| crystal | symmetry | theory | remark | magnetization M [μB/atom] |
|---|---|---|---|---|
| copper magnesium vanadium oxide (CuMgV2O6) | #33 | r2SCAN+U | the magnetic order is undecided | 0.10 |